Relaxed structures from a DFT study of these cases:
- bis(ethylcyclopentadienyl)ruthenium adsorbed on a full inhibitor layer of 3-hexyne (bound by hexyne + H* → C6H11*; 2.8 per nm²) on wurtzite CoO(0001) with 5.7 bridging OH per nm² (a model of cobalt's native oxide)
- the reaction Ru(EtCp)2 → C14H17Ru* + H* (by C-H scission, and then H2O leaves to the gas; Ru(EtCp)2 = bis(ethylcyclopentadienyl)ruthenium) at a full inhibitor layer of 3-hexyne (bound by hexyne + H* → C6H11*; 2.8 per nm²) on wurtzite CoO(0001) with 5.7 bridging OH per nm² (a model of cobalt's native oxide)
- the reaction O-[C6H11]* + Ru(EtCp)2 → O-Ru(EtCp)* + [C6H11]EtCp (Ru(EtCp)2 = bis(ethylcyclopentadienyl)ruthenium) at a full inhibitor layer of 3-hexyne (bound by hexyne + H* → C6H11*; 2.8 per nm²) on wurtzite CoO(0001) with 5.7 bridging OH per nm² (a model of cobalt's native oxide)
- the reaction O-H* + Ru(EtCp)2 → O-Ru(EtCp)* + EtCpH (Ru(EtCp)2 = bis(ethylcyclopentadienyl)ruthenium) at a full inhibitor layer of 3-hexyne (bound by hexyne + H* → C6H11*; 2.8 per nm²) on wurtzite CoO(0001) with 5.7 bridging OH per nm² (a model of cobalt's native oxide)
- bis(ethylcyclopentadienyl)ruthenium adsorbed on a full inhibitor layer of 3-hexyne (bound by hexyne + H* → C6H11*; 2.8 per nm²), less one molecule per cell, on wurtzite CoO(0001) with 5.7 bridging OH per nm² (a model of cobalt's native oxide)
- the reaction Ru(EtCp)2 → C14H17Ru* + H* (by C-H scission, and then H2O leaves to the gas; Ru(EtCp)2 = bis(ethylcyclopentadienyl)ruthenium) at a full inhibitor layer of 3-hexyne (bound by hexyne + H* → C6H11*; 2.8 per nm²), less one molecule per cell, on wurtzite CoO(0001) with 5.7 bridging OH per nm² (a model of cobalt's native oxide)
- the reaction O-H* + Ru(EtCp)2 → O-Ru(EtCp)* + EtCpH (Ru(EtCp)2 = bis(ethylcyclopentadienyl)ruthenium) at a full inhibitor layer of 3-hexyne (bound by hexyne + H* → C6H11*; 2.8 per nm²), less one molecule per cell, on wurtzite CoO(0001) with 5.7 bridging OH per nm² (a model of cobalt's native oxide)
- the reaction O-[C6H11]* + Ru(EtCp)2 → O-Ru(EtCp)* + [C6H11]EtCp* (Ru(EtCp)2 = bis(ethylcyclopentadienyl)ruthenium) at a full inhibitor layer of 3-hexyne (bound by hexyne + H* → C6H11*; 2.8 per nm²), less one molecule per cell, on wurtzite CoO(0001) with 5.7 bridging OH per nm² (a model of cobalt's native oxide)

They can include metastable forms and reference structures, such as a clean host or a free molecule. Learned potentials proposed many of the starting structures, and made any amorphous part.

A slab (C38Co48H74O56Ru), relaxed in r2SCAN+rVV10 with the first 40 atoms held:
217
Lattice="12.7368 0 0 -6.3684 11.0304 0 0 0 30" pbc="T T F"
H 1.754 0.906 6
H 8.122 0.905 6.001
H 0.161 3.662 6
H 6.529 3.664 6.001
H -1.429 6.42 6.001
H 4.937 6.42 6
H -3.023 9.176 6.001
H 3.343 9.177 6.001
O 1.616 0.841 6.953
O 7.983 0.842 6.953
O 4.662 0.851 7.036
O 11.029 0.853 7.035
O 0.023 3.599 6.952
O 3.07 3.609 7.035
O 6.391 3.6 6.953
O 9.437 3.61 7.036
O -1.568 6.356 6.953
O 1.477 6.366 7.035
O 4.799 6.357 6.953
O 7.845 6.368 7.035
O -3.161 9.113 6.953
O -0.115 9.124 7.035
O 3.206 9.114 6.953
O 6.253 9.125 7.036
Co -0.131 1.685 7.573
Co 6.237 1.686 7.574
Co -1.722 4.443 7.574
Co 4.645 4.444 7.575
Co -3.314 7.199 7.574
Co 3.053 7.201 7.575
Co -4.906 9.958 7.574
Co 1.461 9.959 7.574
Co 3.227 1.888 7.74
Co 9.595 1.89 7.74
Co 1.635 4.645 7.739
Co 8.002 4.647 7.74
Co 0.044 7.403 7.741
Co 6.411 7.405 7.74
Co -1.549 10.16 7.74
Co 4.818 10.162 7.739
O 6.329 1.816 9.534
O -0.102 1.881 9.515
O 4.796 4.575 9.497
O -1.664 4.651 9.521
O 3.16 7.333 9.537
O -3.212 7.354 9.525
O 1.542 10.037 9.524
O -4.85 10.137 9.492
O 3.238 1.797 9.678
O 9.526 1.874 9.694
O 1.618 4.592 9.695
O 7.947 4.65 9.702
O 0.017 7.328 9.719
O 6.37 7.406 9.696
O -1.543 10.116 9.691
O 4.746 10.167 9.709
Co 7.913 0.856 10.133
Co 1.527 0.963 10.062
Co -0.078 3.727 10.132
Co -3.228 9.227 10.083
Co 6.349 3.645 10.209
Co 4.761 6.403 10.155
Co 3.139 9.169 10.211
Co 3.246 3.659 10.272
Co 9.54 3.728 10.344
Co -1.645 6.458 10.27
Co 4.807 0.902 10.434
Co 11.11 0.98 10.395
Co 1.62 6.434 10.385
Co 7.965 6.502 10.377
Co 0.001 9.173 10.425
Co 6.351 9.256 10.354
O 8 0.663 12.039
O 1.471 0.982 11.963
O -3.341 9.271 11.972
O 6.427 3.561 12.146
O -0.094 3.758 12.068
O 4.849 6.19 12.061
O 3.314 3.608 12.211
O -1.65 6.442 12.223
O 3.189 9.08 12.154
O 9.531 3.741 12.321
O 6.314 9.282 12.332
O 4.84 0.89 12.417
O 11.074 1.033 12.404
O 1.681 6.37 12.397
O 7.921 6.553 12.369
O -0.067 9.133 12.396
Co 1.628 4.435 12.731
Co -4.811 10.257 12.72
Co 6.538 1.726 12.835
Co 0.018 1.942 12.756
Co 3.394 7.264 12.838
Co -3.184 7.542 12.831
Co 3.09 1.78 12.93
Co 9.358 1.86 12.866
Co 4.901 4.478 12.931
Co -1.598 4.637 12.917
Co 7.879 4.655 12.858
Co 6.225 7.391 12.869
Co 1.624 9.978 12.896
Co 4.648 10.156 12.904
Co 0.008 7.256 12.957
Co -1.794 10.048 13.052
O 1.495 2.723 13.977
O 2.776 0.064 14.082
O 7.929 2.017 14.215
O 4.796 7.579 14.207
O -2.38 8.612 14.251
H 2.739 5.23 14.474
H 0.249 4.55 14.599
H 7.873 2.853 14.703
H 5.517 3.116 14.73
H -1.687 8.136 14.739
H 4.744 8.403 14.717
H 2.216 8.651 14.746
O 7.531 4.744 14.802
H 1.523 2.688 14.938
C -0.796 4.586 14.913
O -0.478 6.911 14.884
O 4.299 10.246 14.855
C 5.236 4.134 15.034
C 1.978 9.695 14.998
H -1.032 2.459 15.087
H -5.144 8.95 15.082
H -0.14 9.439 15.137
C 6.369 4.914 15.344
C -1.164 5.883 15.277
C 3.114 10.451 15.345
C 2.703 0.221 15.425
H 0.581 0.339 15.414
C 2.98 5.275 15.545
H -3.18 6.545 15.491
H 4.677 0.855 15.577
C -1.218 3.361 15.688
H 3.371 6.276 15.724
C 0.663 9.899 15.72
H 0.433 10.969 15.741
H 3.5 3.21 15.822
H 9.841 1.419 15.89
H 10.441 3.373 15.867
C 3.984 4.189 15.903
C -4.998 10.905 16.023
C 3.758 0.661 16.131
H 2.037 5.163 16.085
C -2.384 6.143 16.13
H 6.948 6.805 16.079
C -5.244 9.396 16.077
C 9.431 0.529 16.364
C 6.344 5.962 16.419
H 6.485 9.179 16.44
H -2.761 5.198 16.516
H 5.337 6.325 16.612
H 8.407 0.76 16.652
H -4.514 8.905 16.724
H 0.619 3.248 16.852
H -1.938 8.126 16.897
H 1.292 0.297 17.029
C -0.464 3.236 17.015
H 4.246 4.299 16.963
H 0.797 8.239 17.106
C 0.625 9.318 17.129
C -2.125 7.121 17.273
H 4.933 10.985 17.305
H 3.326 8.27 17.408
H -0.709 2.312 17.54
H 5.398 2.366 17.543
H 7.94 4.957 17.501
C 10.273 0.179 17.595
C 3.799 0.902 17.617
H -0.346 9.49 17.6
H -0.698 4.081 17.669
C 6.953 5.377 17.701
H 1.393 9.76 17.767
H 5.949 0.723 17.857
H 3.018 1.616 17.916
H -1.264 6.815 17.872
H -2.998 7.162 17.928
C 5.153 1.44 18.069
H 6.322 4.588 18.116
H 2.163 5.954 18.142
H 3.505 10.349 18.134
C 3.633 7.641 18.232
H -2.789 11.009 18.167
H 10.286 1.022 18.29
H 7.05 6.155 18.459
C 3.02 6.409 18.615
H 5.165 1.644 19.142
C 4.721 7.882 19.123
H 5.385 8.734 19.1
H 3.914 3.759 19.725
C 3.733 5.868 19.733
H 0.06 8.469 19.848
H 0.33 5.605 19.88
C 4.781 6.793 20.048
H 1.79 10.52 20.054
Ru 2.865 7.805 20.268
H 2.393 4.347 20.355
C 3.471 4.536 20.363
H -1.141 6.438 20.386
C 0.845 8.558 20.583
C -0.35 5.764 20.721
C 1.767 9.644 20.686
H 5.5 6.685 20.846
H -0.815 4.811 20.976
C 1.15 7.603 21.608
C 4.019 4.397 21.776
H 5.107 4.478 21.787
C 2.65 9.372 21.774
C 0.402 6.343 21.914
H 3.461 10 22.108
H 3.756 3.429 22.205
H 1.105 5.603 22.307
C 2.27 8.115 22.339
H 3.62 5.182 22.423
H -0.31 6.544 22.724
H 2.745 7.628 23.178

A slab (C38Co48H74O56Ru), relaxed in r2SCAN+rVV10 with the first 40 atoms held:
217
Lattice="12.7368 0 0 -6.3684 11.0304 0 0 0 30" pbc="T T F"
H 1.754 0.906 6
H 8.122 0.905 6.001
H 0.161 3.662 6
H 6.529 3.664 6.001
H -1.429 6.42 6.001
H 4.937 6.42 6
H -3.023 9.176 6.001
H 3.343 9.177 6.001
O 1.616 0.841 6.953
O 7.983 0.842 6.953
O 4.662 0.851 7.036
O 11.029 0.853 7.035
O 0.023 3.599 6.952
O 3.07 3.609 7.035
O 6.391 3.6 6.953
O 9.437 3.61 7.036
O -1.568 6.356 6.953
O 1.477 6.366 7.035
O 4.799 6.357 6.953
O 7.845 6.368 7.035
O -3.161 9.113 6.953
O -0.115 9.124 7.035
O 3.206 9.114 6.953
O 6.253 9.125 7.036
Co -0.131 1.685 7.573
Co 6.237 1.686 7.574
Co -1.722 4.443 7.574
Co 4.645 4.444 7.575
Co -3.314 7.199 7.574
Co 3.053 7.201 7.575
Co -4.906 9.958 7.574
Co 1.461 9.959 7.574
Co 3.227 1.888 7.74
Co 9.595 1.89 7.74
Co 1.635 4.645 7.739
Co 8.002 4.647 7.74
Co 0.044 7.403 7.741
Co 6.411 7.405 7.74
Co -1.549 10.16 7.74
Co 4.818 10.162 7.739
O 6.322 1.817 9.533
O -0.103 1.879 9.515
O 4.79 4.577 9.495
O -1.672 4.651 9.523
O -3.208 7.346 9.53
O 3.172 7.339 9.532
O 1.55 10.045 9.522
O -4.844 10.123 9.495
O 3.231 1.786 9.675
O 9.527 1.887 9.696
O 1.607 4.582 9.692
O 7.947 4.649 9.705
O 0.014 7.329 9.716
O 6.377 7.402 9.698
O -1.551 10.113 9.691
O 4.75 10.167 9.709
Co 7.914 0.867 10.124
Co 1.521 0.951 10.06
Co -0.092 3.724 10.14
Co -3.225 9.213 10.101
Co 6.345 3.649 10.204
Co 4.766 6.404 10.158
Co 3.144 9.172 10.214
Co 3.239 3.651 10.255
Co -1.642 6.453 10.282
Co 4.802 0.899 10.432
Co 11.106 0.981 10.394
Co 9.539 3.736 10.366
Co 1.627 6.433 10.356
Co 7.968 6.499 10.39
Co 0.004 9.179 10.408
Co 6.352 9.251 10.357
O 7.996 0.686 12.031
O 1.452 0.957 11.961
O -3.329 9.242 11.995
O 6.409 3.568 12.138
O -0.126 3.758 12.076
O 4.86 6.185 12.062
O 3.3 3.581 12.191
O -1.62 6.437 12.239
O 3.185 9.077 12.158
O 9.527 3.77 12.349
O 6.303 9.275 12.336
O 4.827 0.882 12.416
O 11.053 1.032 12.403
O 1.709 6.353 12.353
O 7.932 6.556 12.386
O -0.055 9.142 12.375
Co -0.003 1.935 12.741
Co 1.618 4.424 12.694
Co -4.811 10.233 12.716
Co 6.52 1.735 12.822
Co 3.401 7.259 12.832
Co 3.072 1.758 12.924
Co 9.348 1.884 12.865
Co 4.87 4.467 12.921
Co 7.855 4.658 12.87
Co 0.049 7.261 12.909
Co 6.229 7.387 12.882
Co -3.156 7.516 12.86
Co 1.626 9.999 12.877
Co 4.64 10.157 12.912
Co -1.599 4.65 12.987
Co -1.78 10.038 13.055
O 1.471 2.707 13.948
O 2.772 0.031 14.087
O 7.905 2.046 14.199
O 4.788 7.572 14.213
O -2.305 8.582 14.266
H 2.67 5.214 14.428
H 0.22 4.542 14.465
H 7.837 2.875 14.697
H 5.438 3.076 14.711
H 4.723 8.393 14.726
O 7.427 4.75 14.804
H -1.594 8.156 14.766
H 2.134 8.738 14.776
H 1.482 2.692 14.909
O -0.199 6.993 14.875
O 4.28 10.247 14.863
C 5.146 4.091 15.019
C -0.728 4.695 14.988
H -0.188 9.658 15.046
C 1.941 9.799 14.996
H 7.569 8.906 15.113
H 0.513 0.316 15.288
H -1.148 2.613 15.265
C 3.1 10.52 15.331
C 2.633 0.203 15.423
C 6.266 4.88 15.354
C 2.905 5.252 15.501
C -0.792 6.016 15.468
H 6.806 0.139 15.65
H 4.611 0.795 15.682
H 3.316 6.244 15.683
C 0.61 10.089 15.658
H 9.862 1.507 15.8
H 3.388 3.173 15.766
H -3.355 7.166 15.773
C -1.084 3.521 15.88
C 3.882 4.145 15.864
H 1.961 5.157 16.037
C -5.1 10.91 15.958
H 9.28 5.445 16.123
C -5.344 9.406 16.073
C 3.658 0.625 16.183
H 6.884 6.703 16.227
C 9.45 0.636 16.31
H -2.086 3.657 16.302
H 6.362 9.199 16.371
C 6.218 5.877 16.478
C -3.081 6.397 16.495
H 8.434 0.89 16.606
H 0.918 3.038 16.642
H 5.217 6.281 16.618
C -1.568 6.37 16.711
H -4.664 8.957 16.799
H 1.134 0.345 16.939
H 4.121 4.244 16.93
C -0.087 3.257 17.016
H -1.223 7.347 17.052
H 0.692 8.467 17.084
C 0.467 9.534 17.071
H 11.324 0.058 17.24
H -3.586 6.617 17.438
H 3.154 8.491 17.37
H -0.555 9.67 17.439
C 10.308 0.32 17.539
H -1.341 5.646 17.497
H -0.395 2.403 17.624
H 5.147 2.408 17.627
H 7.637 4.671 17.61
C 3.613 0.878 17.666
H 0.013 4.122 17.675
C 6.692 5.192 17.769
H 1.153 10.019 17.769
H 2.776 1.543 17.918
H 1.554 6.386 17.854
H 5.749 0.813 18.056
H 5.959 4.467 18.127
C 3.32 7.734 18.121
H 3.528 10.523 18.121
H 10.356 1.193 18.195
C 4.908 1.498 18.181
H -2.949 10.977 18.217
C 2.474 6.612 18.373
H 6.835 5.932 18.557
C 4.421 7.66 19.025
H 5.237 8.366 19.09
H 4.837 1.753 19.241
H 2.818 3.732 19.168
C 3.053 5.821 19.417
H -0.241 6.164 19.567
C 4.256 6.487 19.824
H -0.046 9.068 19.841
H 1.443 4.526 19.901
C 2.537 4.502 19.9
H -1.559 7.214 20.074
Ru 2.57 7.823 20.169
H 2.049 10.703 20.251
C -0.93 6.377 20.386
H -1.58 5.512 20.532
H 4.927 6.155 20.602
C 0.73 8.921 20.576
C 1.845 9.788 20.788
H 4.134 3.958 21.266
C 3.051 4.098 21.275
C 0.828 7.822 21.49
H 2.6 3.159 21.6
C -0.154 6.705 21.656
C 2.641 9.234 21.836
H 2.82 4.868 22.014
H 0.381 5.816 22.005
H 3.555 9.652 22.23
C 2.015 8.025 22.266
H -0.859 6.967 22.455
H 2.371 7.369 23.046

A slab (C38Co48H74O56Ru), relaxed in r2SCAN+rVV10 with the first 40 atoms held:
217
Lattice="12.7368 0 0 -6.3684 11.0304 0 0 0 30" pbc="T T F"
H 1.754 0.906 6
H 8.122 0.905 6.001
H 0.161 3.662 6
H 6.529 3.664 6.001
H -1.429 6.42 6.001
H 4.937 6.42 6
H -3.023 9.176 6.001
H 3.343 9.177 6.001
O 1.616 0.841 6.953
O 7.983 0.842 6.953
O 4.662 0.851 7.036
O 11.029 0.853 7.035
O 0.023 3.599 6.952
O 3.07 3.609 7.035
O 6.391 3.6 6.953
O 9.437 3.61 7.036
O -1.568 6.356 6.953
O 1.477 6.366 7.035
O 4.799 6.357 6.953
O 7.845 6.368 7.035
O -3.161 9.113 6.953
O -0.115 9.124 7.035
O 3.206 9.114 6.953
O 6.253 9.125 7.036
Co -0.131 1.685 7.573
Co 6.237 1.686 7.574
Co -1.722 4.443 7.574
Co 4.645 4.444 7.575
Co -3.314 7.199 7.574
Co 3.053 7.201 7.575
Co -4.906 9.958 7.574
Co 1.461 9.959 7.574
Co 3.227 1.888 7.74
Co 9.595 1.89 7.74
Co 1.635 4.645 7.739
Co 8.002 4.647 7.74
Co 0.044 7.403 7.741
Co 6.411 7.405 7.74
Co -1.549 10.16 7.74
Co 4.818 10.162 7.739
O 6.33 1.817 9.535
O -0.1 1.882 9.515
O -1.666 4.646 9.522
O 4.796 4.571 9.498
O 3.159 7.327 9.537
O -3.213 7.354 9.524
O 1.543 10.037 9.523
O -4.848 10.139 9.492
O 3.239 1.796 9.679
O 9.524 1.872 9.693
O 1.618 4.592 9.695
O 7.941 4.646 9.703
O 0.022 7.325 9.718
O 6.37 7.404 9.696
O -1.542 10.116 9.69
O 4.748 10.166 9.707
Co 7.911 0.856 10.135
Co 1.528 0.964 10.065
Co -0.077 3.727 10.135
Co -3.226 9.227 10.08
Co 6.345 3.642 10.222
Co 4.761 6.399 10.154
Co 3.14 9.166 10.203
Co 3.244 3.658 10.274
Co 9.535 3.725 10.343
Co -1.643 6.457 10.261
Co 6.354 9.254 10.349
Co 4.808 0.902 10.435
Co 11.11 0.981 10.392
Co 1.622 6.431 10.394
Co 7.964 6.499 10.376
Co 0.001 9.17 10.422
O 7.999 0.664 12.042
O 1.472 0.986 11.967
O -3.338 9.273 11.969
O -0.091 3.764 12.071
O 4.851 6.188 12.059
O 3.195 9.07 12.143
O 3.307 3.61 12.213
O 6.412 3.558 12.161
O -1.654 6.444 12.212
O 9.519 3.734 12.319
O 6.321 9.278 12.327
O 4.843 0.892 12.419
O 11.076 1.037 12.399
O 1.684 6.369 12.411
O 7.925 6.549 12.368
O -0.066 9.125 12.391
Co 1.629 4.439 12.746
Co -4.808 10.258 12.719
Co 6.542 1.723 12.85
Co 0.019 1.947 12.758
Co 3.399 7.257 12.844
Co -3.182 7.545 12.826
Co 3.092 1.784 12.934
Co 9.357 1.853 12.877
Co 4.885 4.485 12.945
Co -1.611 4.64 12.897
Co 7.87 4.652 12.859
Co 6.23 7.388 12.865
Co 1.628 9.971 12.882
Co 4.652 10.155 12.879
Co 0.002 7.249 12.963
Co -1.788 10.048 13.047
O 1.497 2.73 13.988
O 2.783 0.065 14.076
O 7.935 1.998 14.239
O 4.806 7.572 14.211
O -2.373 8.612 14.246
H 0.202 4.492 14.623
H 7.875 2.834 14.726
H 5.487 3.14 14.74
H 2.562 5.228 14.685
H -1.687 8.131 14.739
H 4.76 8.404 14.709
H 2.255 8.624 14.684
O 7.513 4.754 14.801
O 4.31 10.258 14.825
H 1.521 2.7 14.95
C -0.852 4.549 14.899
O -0.502 6.87 14.88
H -1.149 2.426 15.009
C 5.213 4.161 15.044
C 2.001 9.658 14.963
H -5.116 8.948 15.087
H -0.122 9.413 15.114
C -1.214 5.85 15.252
C 3.133 10.41 15.343
C 2.728 0.204 15.423
H 0.608 0.344 15.424
C 6.359 4.927 15.354
H -3.208 6.592 15.429
H 4.721 0.781 15.561
C -1.345 3.32 15.622
H 10.305 3.354 15.742
C 2.978 5.313 15.699
C 0.698 9.809 15.719
H 3.423 6.306 15.762
H 0.482 10.874 15.836
H 3.499 3.235 15.89
C 3.995 4.209 15.963
C -4.972 10.902 16.029
C 3.803 0.603 16.123
H 9.834 1.341 16.052
C -2.453 6.126 16.072
H 6.98 6.792 16.123
C -5.227 9.395 16.081
C 9.455 0.399 16.449
H -2.883 5.183 16.403
H 2.133 5.259 16.393
C 6.353 5.96 16.447
H 6.498 9.182 16.431
H 5.352 6.345 16.632
H -4.506 8.902 16.736
H 8.437 0.577 16.79
H 0.427 3.121 16.862
H -1.937 8.05 16.941
H 0.739 8.019 16.928
H 1.327 0.292 17.036
C -0.662 3.145 16.978
H 4.319 4.291 17.008
C 0.683 9.102 17.07
C -2.193 7.042 17.266
H 5.009 10.862 17.281
H -0.963 2.222 17.476
H 5.451 2.287 17.495
H 7.92 4.927 17.545
C 3.867 0.809 17.612
H -0.893 3.987 17.636
H -0.236 9.318 17.622
C 3.974 10.967 17.61
C 6.929 5.344 17.729
H 1.53 9.402 17.689
H 6.018 0.661 17.863
H 3.071 1.488 17.943
H -1.377 6.667 17.89
H -3.091 7.104 17.885
H 3.093 7.424 17.869
H 3.644 10.008 18.016
C 5.214 1.377 18.051
H 6.289 4.545 18.111
H -2.681 10.895 18.145
H 2.633 3.851 18.329
H 10.309 0.662 18.426
H 7.007 6.102 18.509
C 3.558 7.173 18.811
H 5.409 8.436 18.821
H 1.164 5.816 18.867
H 5.221 1.618 19.116
H 1.236 3.323 19.273
C 2.142 3.931 19.299
C 4.78 7.714 19.318
H 1.66 10.466 19.535
C 1.818 5.389 19.634
H -0.022 8.092 19.598
C 3.045 6.235 19.763
H 2.816 3.503 20.045
H -1.118 10.265 20.189
H -2.228 8.908 20.403
C 1.917 9.996 20.472
H 1.259 5.425 20.574
C 5.036 7.105 20.583
C -0.131 8.388 20.645
Ru 3.155 8.209 20.693
C -1.305 9.36 20.771
C 3.97 6.198 20.857
H 10.166 0.027 21.064
C 1.156 8.975 21.128
H 5.892 7.289 21.215
H -0.339 7.473 21.207
C 3.046 10.315 21.284
H 3.877 5.575 21.734
H -1.46 9.659 21.81
C 1.825 8.679 22.357
C 2.992 9.497 22.451
H 1.495 7.958 23.09
H 3.694 9.511 23.269

A slab (C24Co48H56O56), relaxed in r2SCAN+rVV10 with the first 40 atoms held:
184
Lattice="12.7368 0 0 -6.3684 11.0304 0 0 0 27.5" pbc="T T F"
H 1.754 0.906 6
H 8.122 0.905 6.001
H 0.161 3.662 6
H 6.529 3.664 6.001
H -1.429 6.42 6.001
H 4.937 6.42 6
H -3.023 9.176 6.001
H 3.343 9.177 6.001
O 1.616 0.841 6.953
O 7.983 0.842 6.953
O 4.662 0.851 7.036
O 11.029 0.853 7.035
O 0.023 3.599 6.952
O 3.07 3.609 7.035
O 6.391 3.6 6.953
O 9.437 3.61 7.036
O -1.568 6.356 6.953
O 1.477 6.366 7.035
O 4.799 6.357 6.953
O 7.845 6.368 7.035
O -3.161 9.113 6.953
O -0.115 9.124 7.035
O 3.206 9.114 6.953
O 6.253 9.125 7.036
Co -0.131 1.685 7.573
Co 6.237 1.686 7.574
Co -1.722 4.443 7.574
Co 4.645 4.444 7.574
Co -3.314 7.199 7.574
Co 3.053 7.201 7.574
Co -4.906 9.958 7.574
Co 1.461 9.959 7.574
Co 3.227 1.888 7.74
Co 9.595 1.89 7.74
Co 1.635 4.645 7.739
Co 8.002 4.647 7.74
Co 0.044 7.403 7.741
Co 6.411 7.405 7.739
Co -1.549 10.16 7.74
Co 4.818 10.162 7.739
O 6.333 1.82 9.538
O -0.092 1.878 9.516
O -1.666 4.633 9.52
O 4.786 4.572 9.504
O 3.16 7.335 9.537
O -3.211 7.353 9.522
O 1.55 10.048 9.521
O -4.853 10.144 9.491
O 3.235 1.797 9.681
O 9.519 1.869 9.694
O 1.625 4.586 9.696
O 7.933 4.646 9.702
O 0.026 7.312 9.713
O 6.368 7.411 9.696
O -1.54 10.112 9.689
O 4.75 10.169 9.707
Co 1.53 0.962 10.093
Co -0.071 3.722 10.138
Co -3.234 9.229 10.064
Co 7.91 0.859 10.156
Co 6.337 3.645 10.228
Co -1.641 6.446 10.249
Co 4.76 6.403 10.153
Co 3.142 9.173 10.207
Co 3.242 3.651 10.296
Co 9.528 3.723 10.34
Co 4.808 0.904 10.425
Co 11.111 0.985 10.39
Co 1.629 6.424 10.389
Co 7.961 6.499 10.368
Co 0.014 9.161 10.395
Co 6.354 9.262 10.356
O 1.478 0.967 11.994
O -3.342 9.27 11.956
O 7.984 0.666 12.067
O -0.085 3.764 12.073
O 4.852 6.218 12.064
O 3.188 9.099 12.148
O 3.31 3.593 12.24
O 6.39 3.568 12.17
O -1.655 6.417 12.196
O 9.496 3.74 12.315
O 6.326 9.311 12.334
O 4.837 0.876 12.41
O 11.068 1.056 12.392
O 1.7 6.358 12.402
O 7.916 6.555 12.358
O -0.03 9.094 12.36
Co 0.024 1.943 12.762
Co 1.63 4.43 12.765
Co 3.394 7.285 12.838
Co -3.179 7.529 12.791
Co -4.781 10.243 12.777
Co 6.523 1.733 12.857
Co 9.346 1.864 12.884
Co 4.87 4.517 12.948
Co -1.62 4.616 12.896
Co 7.851 4.659 12.865
Co 0.009 7.215 12.937
Co 6.236 7.424 12.858
Co -1.737 10.013 12.946
Co 1.618 9.976 12.925
Co 4.646 10.178 12.887
Co 3.098 1.768 12.98
O 1.475 2.736 14.003
O 2.704 0.131 14.146
O 7.912 2.041 14.241
O 4.806 7.644 14.196
O -2.314 8.604 14.172
H 7.849 2.872 14.734
H 0.152 4.392 14.65
H 2.55 5.36 14.672
H -1.64 8.112 14.672
H 4.759 8.462 14.712
H 2.331 8.594 14.678
H 5.466 3.245 14.777
O 7.482 4.838 14.803
O -0.498 6.803 14.837
O 4.235 10.392 14.814
C -0.901 4.49 14.911
H 1.509 2.645 14.96
C 1.99 9.593 14.991
H -1.21 2.375 15.109
C 5.182 4.268 15.061
C -1.241 5.807 15.217
H 4.656 1.281 15.336
C 6.329 5.04 15.346
H -3.228 6.581 15.345
H -0.065 9.082 15.258
C 3.064 10.433 15.356
C -3.325 10.995 15.444
H -6.068 10.856 15.458
H -4.222 9.106 15.585
C -1.448 3.298 15.658
H 10.195 3.34 15.697
C 2.925 5.413 15.703
H 3.336 6.415 15.826
C 0.726 9.571 15.825
H 3.466 3.346 15.899
C 4.068 0.638 15.993
C 3.957 4.323 15.969
C -2.483 6.131 16.012
H 6.931 6.951 16.039
H 0.372 10.592 15.984
H 9.618 1.371 16.108
C -4.191 10.025 16.183
H -2.93 5.207 16.372
H 2.058 5.307 16.36
C 6.319 6.118 16.398
C -5.603 10.554 16.401
C 9.301 0.398 16.479
H 5.312 6.494 16.566
H 8.266 0.492 16.795
H -1.899 8.063 16.813
H 6.495 9.783 16.836
H 6.375 1.61 17.038
H 0.222 3.13 17.037
H 4.268 4.409 17.017
H 1.18 7.799 16.976
H 0.766 0.389 17.07
C -0.87 3.198 17.071
H -3.733 9.766 17.139
C -2.214 7.085 17.173
C 0.894 8.838 17.155
H 11.235 0.062 17.398
C 4.533 0.525 17.42
H 7.92 5.183 17.532
H -1.243 2.325 17.607
H -1.12 4.09 17.65
H -1.394 10.568 17.602
C 6.911 5.561 17.699
H -0.03 8.831 17.735
C 3.816 11.017 17.661
C 5.565 1.592 17.773
H 5.112 2.585 17.774
H -1.434 6.698 17.832
H -3.124 7.221 17.76
H 1.665 9.303 17.769
H 3.624 9.988 17.971
H 3.688 0.604 18.112
H 6.307 4.74 18.091
H 9.993 0.636 18.518
H 6.957 6.34 18.461
H 6.002 1.418 18.758
